bond-order (force field) gives ordered CdSe$_{0.6}$Te$_{0.4}$ (Imm2) (-1.6% (010) biaxial strain) a lowest zone-center optical phonon frequency (negative if imaginary) of 38.49 1/cm.
PBE0+SOC predicts that CsCuSe (Cmcm) ([100] axis strained uniaxially by +1.2%) has a lowest zone-center optical phonon frequency (negative if imaginary) of 22.50 1/cm.
r2SCAN meta-GGA predicts that ordered In$_{2.5}$Ga$_{0.5}$S$_{4}$ (I$\bar{4}$) (P = 4 GPa) has a lowest zone-center optical phonon frequency (negative if imaginary) of -37.79 1/cm.
optB88-vdW predicts that chalcostibite CuSbS$_{2}$ has a lowest zone-center optical phonon frequency (negative if imaginary) of 11.38 1/cm.